Calculated properties

* Pd_5 cluster on α-cristobalite SiO2(101) with 4.9 single silanols per nm², lowest-energy structure found, unreacted with the surface: rev-vdW-DF2 (remark: the same calculation in r2SCAN+rVV10 missed its lab check; may include a change of the surface itself; rests on an intact structure that is metastable against reacting with the surface; a cluster changed between flat and heaped in this method; the flat form isn't level) binding energy relative to separate adsorbed clusters of 3 and 2 atoms (positive if bound) 2.51 eV
* Ru_5 cluster on monolayer WS2, lowest-energy structure found, unreacted with the surface: rev-vdW-DF2 (remark: the same calculation in r2SCAN+rVV10 missed its lab check; rests on an intact structure that is metastable against reacting with the surface) binding energy relative to separate adsorbed clusters of 3 and 2 atoms (positive if bound) 3.21 eV